[PBE] BBaFO3Zn [P-6], neutral O vacancy (V_{O}), 28-atom simulation cell: avg. 1NN radial relaxation around the defect (+ outward, − inward) = -0.186 angstrom, largest host-atom relaxation distance = 0.418 angstrom
[PBEsol] ordered Ge0.375Si0.625 [Cm], neutral Si vacancy (V_{Si}) (site 1 of 5), 32-atom simulation cell: avg. 1NN radial relaxation around the defect (+ outward, − inward) = -0.361 angstrom, largest host-atom relaxation distance = 0.509 angstrom